First-principles data

Within r2SCAN+rVV10, monoclinic Sb₂SiSe₅ [P2₁/c] is found to have a formation energy of -0.35 eV per atom.
hexagonal Cm₆NiAs₂ [P6̄2m] was studied in r2SCAN meta-GGA, where its volume equals 25.7 Å³ per atom.
orthorhombic copper metasilicate (CuSiO₃) [Pbcm] (double counting: following, bands: pbesol, kelvin: 600) was studied in PBEsol+DMFT at 600 K, where its magnetic ions' share of the states at the poorer edge of the gap by DMFT, taken as 0 if there is no gap or a wide band sets it equals 49 %.
Within DFT (PBEsol), trigonal MgSi₅ [P31m] is found to have a density of 2.31 g/cm³ and a states at Fermi level of 0.05 per eV per atom.
Within r2SCAN meta-GGA, a (2̄12)-oriented surface of triclinic BaLa₃Y₂ScHfO₁₂ [P1̄] is found to have a surface energy of 1.18 J/m².
Within r2SCAN meta-GGA, trigonal bismuth(III) oxide (Bi₂O₃) [P3̄m1] is found to have a net magnetic moment of 0.00 μB per atom.
MnTi2O6 [P42/mnm] was studied in HSE06 hybrid DFT, where its volume equals 9.9 Å³ per atom.
triclinic K₂Co(SeO₄)₂·2H₂O [P1̄] was studied in r2SCAN+U, where its largest atomic moment equals 2.64 μB, its magnetisation equals 0.00 T and its lead of parallel spins over the best other order equals -3 meV per magnetic atom.
cubic MgCu₂₃Al₈ [Fm3̄m] was studied in r2SCAN meta-GGA, where its density equals 7.19 g/cm³, its cohesive energy equals 3.93 eV/atom and its states at Fermi level equals 0.24 per eV per atom.
Within r2SCAN meta-GGA, orthorhombic HfTi₂C₃ [Immm] is found to have a net magnetic moment of 0.00 μB per atom.
Within r2SCAN+U, rhombohedral FeMoO₃ [R3̄] is found to have a shear modulus of 71 GPa and a Young's modulus of 187 GPa.
CoNbTe2 [P21/c] (double counting: fixed, kelvin: 600) was studied in PBEsol+DMFT at 600 K with a fixed double counting, where its magnetic ions' share of the states at the poorer edge of the gap by DMFT, taken as 0 if there is no gap or a wide band sets it equals 0.00 %.